Simulation summary

CNNaSe (space group R3m) by r²SCAN => volume 21.5 Å³ per atom